Calculated properties

According to hybrid DFT (HSE06), a F–Be defect pair (F_O–Be_Ga) in β-Ga₂O₃ (in its lowest form at each charge) (remark: the supercell may bias an open shell's anisotropy; not checked against measurements) has a P_min (q = +1, EF at VBM), lowest principal value of the elastic dipole tensor Pij (P > 0 for expansion) of -8.8 eV, an elastic dipole tensor, middle principal component, q = +1, EF at VBM, positive if the defect expands the lattice of -5.2 eV and a maximum principal elastic dipole, charge +1, EF − E_VBM = 0 (positive for expansion) of -2.7 eV. According to r²SCAN on HSE06 geometries, a substitutional Ni atom (Ni_C) in diamond (C) (charge -1, spin 3/2, about Td symmetry, nucleus: Ni with 4 C at 1.77 Å, part of the defect and with the most spin) has a local spin population from Voronoi analysis of 1.335 electrons. At the PBEsol ΔSCF on r²SCAN+rVV10 geometries level, a C atom (in C4H8O; bonded to 2 H and 2 C; one of 2 alike) of reacted butanal (inserted into a surface Si-O bond) on dried amorphous SiO2, with strained, exposed Si and 1.4 free OH per nm² (coverage 0.69 per nm²) (remark: not checked against measurements; one small patch, and a learned potential made the glass; the surface is metastable, as it has a lower form; other products may be lower) shows a core-level C 1s binding-energy shift (relative to C bonded to 2 H and 2 C in gaseous butanal, a mean over 2 such atoms) of -0.74 eV. At the DD-r²SCAN level, S on C's site next to a vacancy of C in 4H-SiC (P63mc) (on the hexagonal site of C and the quasi-cubic site of C, net spin 1 μB at charge +3 and 0 μB at charge +2) (remark: the pair isn't bound at some charges) shows a mass-weighted displacement ΔQ between charge states +3 and +2 of 1.49 amu^½ Å and a largest atomic displacement between the +3 and +2 charge states of 0.14 Å. At the RPBE level, a single Pt adatom on Ag(100) (remark: the same calculation in r2SCAN+rVV10 missed its lab check on barriers) shows a hopping barrier along the easiest diffusion direction of 0.966 eV and an adatom–substrate atom exchange barrier of 0.357 eV. At the DFT (r2SCAN) level, Cr in an interstitial position (Crᵢ) in Ti₂AlN (P6₃/mmc) shows a Cr site moment, m(Cr) of 2.93 μ_B, an Ω_rel of 12.3 Å^3, a minimum Cr-Al distance of 2.29 Å and a minimum Cr-Ti distance of 2.54 Å. At the r²SCAN+rVV10 level, BN (P6₃/mmc) (layered hexagonal structure, in tension along [2-1-10], other stresses relaxed) (remark: past the first instability in r2SCAN+rVV10) shows an E_strain at tensile strain ε = 25% of 946.0 meV per atom, an E_strain at tensile strain ε = 27.5% of 1087.6 meV per atom, an E_strain at tensile strain ε = 30% of 1229.3 meV per atom, an E_strain at tensile strain ε = 32.5% of 1370.0 meV per atom, an E_strain at tensile strain ε = 35% of 1508.8 meV per atom and an E_strain at tensile strain ε = 37.5% of 1644.3 meV per atom. At the r²SCAN on r²SCAN+rVV10 geometries level, a nonpolar o-phase (Pbcn) Hf₀.₅Zr₀.₅O₂ (100) film with 6 layers of metal ions and vacuum on both sides (indexed on a 4.9 × 5.7 × 5.2 Å cell, Hf and Zr in alternate planes, with 1 HF taken up on each face per 30 Å² cell) (remark: not checked against measurements) shows a γ_surf (mean of both faces, relative to the crystal and free HF at 0 K) of 0.6 J/m^2, a formation energy relative to monoclinic P21/c bulk and gas-phase HF at 0 K of 299.7 meV per cation and an energy of the uncleaved crystal above the bulk monoclinic phase (space group P21/c) of 107.4 meV per cation. According to r²SCAN-D4//ωB97X-D3(BJ), the reactant complex of the gas-phase abstraction Al(CH3CH(CH3)O)(CH3)2 + Cl → Al(CH3CH(CH2)O)(CH3)2 + HCl (doublet) (remark: not checked against measurements) has a ΔH_298 with respect to the isolated reactants of -217.8 kJ mol⁻¹. At the DFT (r2SCAN) level, (100) cleavage through a layer of substitutional Cu on Mo sites in Mo (Im3̄m) (2.52 Cu per nm² or 1 per 4 primitive cells of the plane, neutral cell, cut between atomic planes 1.58 Å apart) (remark: r2SCAN probably overstates the clean faces' magnetism) shows a rigid decohesion energy at an opening of 0.25 Å of 0.374 J/m^2, a rigid decohesion energy at an opening of 0.45 Å of 1.023 J/m^2, a rigid decohesion energy at an opening of 0.65 Å of 1.789 J/m^2, a rigid decohesion energy at an opening of 0.9 Å of 2.737 J/m^2, a rigid decohesion energy at an opening of 1.4 Å of 4.280 J/m^2 and a rigid decohesion energy at an opening of 2.2 Å of 5.660 J/m^2. According to rev-vdW-DF2, the band of the antisymmetric C-H stretch of CH3 bonded to N (the lower in wavenumber of 2 such; 9 modes per cell) at the reacting site after the step O-H* + Hf(NMe2)4 → O-Hf(NMe2)3* + HNMe2 on β-Si3N4(0001) with 6.0 OH and 6.0 NH per nm² (1.5 nm² cell) (remark: not checked against measurements; the product may have lower forms) has an IIR per cell (E ⊥ surface) of 110 km/mol. At the TASK on r²SCAN geometries level, heavily La-doped ZnO (P6₃mc) at a doping level of 5.9×10²⁰ cm⁻³ (1.39% of Zn replaced) (periodic array of neutral dopants, at the undoped r2SCAN lattice, no spin-orbit coupling) (remark: the same calculation in HSE06 missed its lab check) shows a calculated Δ(EC − EV) on doping for the host-like band edges of 0.010 eV. At the DFT (r2SCAN) level, Ca/Nb-codoped ZrO₂ in the antipolar Pbca phase, 6.25 cation% Ca and 12.5 cation% Nb (stress-free, one quasi-random Zr26Nb4Ca2O64 cell) (remark: not checked against measurements) shows a shortest pseudocubic lattice parameter of 5.038 Å, an intermediate axis length of the pseudocubic unit cell of 5.101 Å and a longest cell edge in the pseudocubic setting of 5.266 Å. According to ωB97M-V/SMD//B3LYP-D4 with no outer waters, aqueous [Co(C3H4N2)2(OH)(H2O)2]⁺ (trigonal bipyramidal, quartet, ligand bound by 2 ring N, protonated at ring N ×2; ligand, in any protonation state: imidazole) has a lowest Wiberg bond order from Co to the ligand's ring N of 0.24, a highest Wiberg bond order from Co to the ligand's ring N of 0.25, a Wiberg index for the cobalt–hydroxide bond of 0.38, a minimum cobalt–water Wiberg bond index of 0.09 and a highest Wiberg bond index (WBI) between Co and a coordinated water molecule of 0.13. According to DFT (r2SCAN), an ordered alloy with B substituting for 1 of 8 Al atoms in AlN (P6₃mc) (wurtzite structure, neutral Al7BN8 cell of symmetry P3m1, in tension along [0001], other stresses relaxed) (remark: the structure may change to another form before the highest stress) has a transverse strain ε_[21̄1̄0] under an applied tensile strain of 19.1% of -1.8 %, a transverse strain ε_[21̄1̄0] under an applied tensile strain of 20.3% of -1.7 % and a transverse strain ε_[21̄1̄0] under an applied tensile strain of 21.6% of -1.6 %. According to r²SCAN+rVV10, HF-modified α-MoO₃(010) (7.0 molecules/nm² adsorbed on the bare surface) (1.29 nm² cell) (remark: a rebuilt layer, which a real surface needn't reach; the slab may be too thin) has a surface-modification-induced change in vacuum level relative to the electrostatic potential at the slab center of -0.50 eV. According to r²SCAN+rVV10, the reaction Si-Si + HCl → Si-Cl + H-Si of one molecule with one Si-Si bond in amorphous SiOₓ with x = 1.75 (modelled as Si40O70) (at one 2.35 Å bond picked for a low transition state, with the attacked Si bonded to 3 O and 1 Si, and the leaving Si to 3 O and 1 Si at angles of 105°, 112° and 116° to the bond, with the molecule beside it, before it reacts) (remark: the glass is a bond-switching model) has an interatomic distance between the attacked and leaving silicon atoms of 2.35 Å, a Si–Cl distance (attacked atom to the molecule's Cl) of 4.06 Å, a distance of the transferred hydrogen atom from the molecule's chlorine atom of 1.29 Å and a Si···H distance (leaving atom to transferred atom) of 5.39 Å. According to HSE06 ΔSCF on r²SCAN+rVV10 geometries, a C atom (bonded to H and 3 F) of intact adsorbed CHF3 on pristine monoclinic ZrO₂(1̄11) (coverage 0.75 per nm²) (remark: its lab check passed, but had no case like this; less sure, as electrons probably drifted into a level that the hole pulls down) has a binding energy Eb of the carbon 1s level with respect to the vacuum level of the surface without adsorbates (calibrated to one measured line) of 298.09 eV. According to hybrid DFT (HSE06), substitutional Li on the Zn site (Li_Zn) in ordered ZnSe₀.₂₅S₀.₇₅ (P4̄3m) (an ordered alloy, with the pure elements as reservoirs) (remark: a lower state may be missing; not checked against measurements) has an energy of defect formation with the Fermi level at the gap centre of -0.29 eV, a thermodynamically stable charge state at EF = E_VBM + Eg/2 of -1 e and a defect formation energy at the valence band maximum (q = -1) of 1.23 eV. At the hybrid DFT (HSE06) level, a Sn–Fe defect pair (Sn_Ga–Fe_Ga) in hexagonal GaN (charge +1, spin 5/2, about Cs symmetry, nucleus: Fe with 4 N at 1.95 to 1.99 Å, part of the defect and with the most spin) (remark: transition-metal guests' couplings missed their lab check; the orbital term is left out, and may be large) shows a ⁵⁷Fe Fermi contact coupling of -15.2 MHz and an axial component T of the ⁵⁷Fe hyperfine tensor (A∥ = a_iso + 2T) of 0.04 MHz. According to LAK on r²SCAN geometries, an In atom (bonded to 7 O at 2.13 to 2.58 Å) in amorphous In-Ga-Zn oxide (In:Ga:Zn = 2:1:2) (defect-free, quenched sample 5) (remark: such values missed their lab check, which had only other elements; a learned potential made the glass) has a ¹¹⁵In C_Q of -95 MHz. According to r²SCAN on HSE06 geometries, a N–Al defect pair (N_O–Al_In) in bixbyite In₂O₃ (Ia3̄) (charge 0, spin 1/2, on the In site with 6 O at a mean 2.18 Å, about C1 symmetry, nucleus: N with 1 Al at 2.01 Å and 3 In at 2.16 to 2.47 Å, part of the defect and with the most spin) has a ¹⁴N nuclear quadrupole coupling constant of 5.29 MHz and a local spin population from Voronoi analysis of 0.803 electrons. According to HSE06 on r²SCAN geometries, an O atom (bonded to 1 In and 3 Zn; 2.88 Å from the defect) at an O vacancy (charge +2; the missing O was bonded to 4 Zn; nearest metals Zn at 2.0 Å, Zn at 2.1 Å, Zn at 2.3 Å, Zn at 2.5 Å and Zn at 3.5 Å) in amorphous In-Zn-O with In:Zn = 1:2 (remark: such values missed their lab check; a learned potential made the glass; includes a lasting rearrangement of the glass) has a C_Q (e²qQ/h) of ¹⁷O of 1.82 MHz. According to hybrid DFT (HSE06), Ru in an interstitial position (Ruᵢ) in cubic La₂O₃ (Ia3̄) (with the pure elements as reservoirs) (remark: a lower state may be missing; an unsure finite-size correction; a hybrid suits this metal reservoir poorly; not checked against measurements) has a defect formation energy at the valence band maximum (q = +5) of -6.75 eV. According to hybrid DFT (HSE06), C on O's site next to Ta on Hf's site in monoclinic HfO2 (P21/c) (charge -2, spin 1/2, on the O site with 4 Hf at a mean 2.20 Å, about C1 symmetry, nucleus: Hf with 7 O at 2.05 to 2.27 Å, 3.4 Å from the atom with the most spin) (remark: hardly checked against measurements for such a metal; the isotropic part lacks core polarization) has a smallest-magnitude principal value of the ¹⁷⁷Hf hyperfine tensor of 7.94 MHz, an intermediate-magnitude principal value of the ¹⁷⁷Hf hyperfine tensor of 8.70 MHz and a hafnium-177 hyperfine interaction tensor eigenvalue farthest from zero of 8.86 MHz. At the DFT (r2SCAN) level, Zn₂SnO₄ (P₄₁₂₂) with 1.56% of the O atoms replaced by F (7.7×10²⁰ cm⁻³) (periodic array of neutral dopants, site beside 3 Zn and 1 Sn, at the undoped r2SCAN lattice, site symmetry 1, no spin-orbit coupling) (remark: not checked against measurements; another form is close in energy, and other methods may prefer it) shows a cell volume times rms matrix element of the dopant potential between conduction states separated by 0.63 Å⁻¹ and lying 1.11 eV from the band edge of 52 eV Å³. At the RPBE//rev-vdW-DF2 level, SiH4 adsorbed on Si-terminated C54-TiSi2(111) precovered with 5.9 I per nm² (1.36 nm² cell) (remark: the same calculation in rev-vdW-DF2 missed its lab check on clean surfaces; the layer has a lower arrangement that the search missed) shows an adsorption energy (negative values indicate binding) of 0.31 eV. At the r²SCAN+rVV10//rev-vdW-DF2 level, H₂O* dissociating to OH* + H* on Al/Cu-terminated θ-CuAl₂(101) (remark: the same calculation in rev-vdW-DF2 missed its lab check) shows an activation energy from the adsorbed reactant of 0.52 eV and a transition-state energy referenced to the vapor-phase reactant of -0.15 eV. According to CCSD(T) with measured sublimation enthalpies and rev-vdW-DF2's formation energy of the solid, the reaction Ti(N(CH3)2)2Cl2(g) + 1/2 [AlCl3]2(g) + 5/2 H2(g) → TiAl(s) + HN(CH3)2(g) + CH3NCH2(g) + 5 HCl(g) has a ΔH(298 K) of reaction of 7.59 eV. According to r²SCAN+rVV10, the reaction In(CH3)3(g) → In(CH3)2* + CH3* (dissociative adsorption) at the two atoms of one dimer (bare Si and bare Si) on Si(001) 2x1 (rest of the surface covered with H) (2.36 nm² cell) (remark: its k-points omit Γ, so the gap may be too wide) has a vacuum-referenced highest occupied level of the unreacted slab of -5.15 eV and a vacuum-referenced LUMO level of the slab prior to the reaction of -3.98 eV. At the ωB97M-V//ωB97X-D3(BJ) level, the gas-phase ion-pair formation e⁻ + SePhCl → SePh⁺ + Cl⁻ + e⁻ (remark: not checked against measurements) shows a thermodynamic threshold (T = 0 K) of 7.15 eV. According to RPBE//rev-vdW-DF2, CH₂NH₂(ads) on Ti₅Si₃(0001) with Si/Ti termination (remark: the same calculation in rev-vdW-DF2 missed its lab check; the program warned about an electronic state) has a ΔE_form with CH₄, NH₃ and H₂ gases as the energy reference of 0.20 eV.